DFT results

## orthorhombic Ta2W2Co2PbSn (010) surface [Cmcm]
r²SCAN results
surface energy per unit area: 0.1 J/m²

## orthorhombic GdSc22CrTe12Se24 (011) surface [Pmm2]
r2SCAN+rVV10 results
remark: may be polar
surface energy per unit area: 0.7 J/m²